Computed values

DFT (r2SCAN) run on am-InGaZnO4, O atom (bonded to 3 In, 1 Ga and 1 Zn; to 2 In, 1 Ga and 1 Zn without the defect; 3.92 Å from the defect) at interstitial H (charge -1; as a hydroxyl; nearest metals Zn at 2.6 Å, Ga at 2.7 Å, In at 2.7 Å, Zn at 2.8 Å and Ga at 2.8 Å) (remark: such values missed their lab check; a learned potential made the glass; metals trap two of the electrons, and in HSE06 such forms are almost never as stable as charge +1) finished: ¹⁷O quadrupole coupling constant (C_Q) = -2.84 MHz, EFG tensor asymmetry = 0.31